ZnTe in F-43m, interstitial H, charge +1, C3v symmetry
functional: HSE06 at r2SCAN's lattice
d(H–Te) at the defect (64-atom host supercell, 1 k-point): 1.670 Å